DFT results

## Fr2I4Sn, (100)-oriented film, about 9 Å thick (on the ordered crystal's own axes), with Br for the outermost I
TASK results
CBM depth below vacuum: 2.64 eV